formula; space group; functional; net spin moment [μB per atom]
layered perovskite Sr2MoO4; -; r²SCAN; 0.0
LaTi2O5; Pmmn, orthorhombic; r2SCAN+U; 0.0
MnSbTe4; C2/m, monoclinic; r2SCAN+rVV10; 0.5
CoRh2O4; Fd-3m, cubic; r2SCAN+U; 0.0
Ti3VN4; Cmmm, orthorhombic; r²SCAN; 0.0
Cr2P5O16; P2/c, monoclinic; r²SCAN; 0.2
Ce3B2N4; Immm, orthorhombic; r²SCAN; 0.0
TlHgF6; P-1; r2SCAN+rVV10; 0.0
double perovskite La2NiIrO6; -; r2SCAN+U; 0.1
NiTi4S8; C2/m; r²SCAN; 0.0
AgMn(PO4)2; C2/m, monoclinic; r²SCAN; 0.0
C14H10MnN6Ni; C2/m, monoclinic; r2SCAN+rVV10; 0.0
CaIrF6; C2/m, monoclinic; r2SCAN+rVV10; 0.0
BaCaNi3; P3m1, trigonal; r2SCAN+rVV10; 0.1
GeVSe4; P2/m, monoclinic; r2SCAN+rVV10; 0.0
CrVS4; C2, monoclinic; r2SCAN+rVV10; 0.5
GdPtGe; Pnma, orthorhombic; r²SCAN; 0.0
Sr2Bi2Ti2OF2; I4/mmm; r²SCAN; 0.0
TiNb3S6; P6322; r²SCAN; 0.1
La3Ti2O7; I4/mmm; r²SCAN; 0.0
Ni2P2O7; C2/m, monoclinic; r2SCAN+U; 0.0
MnF5; Pnma, orthorhombic; r2SCAN+rVV10; 0.3
Co4B6O13; I-43m, cubic; r2SCAN+U; 0.0
calcite-type FeBO3; R-3c; r2SCAN+U; 0.0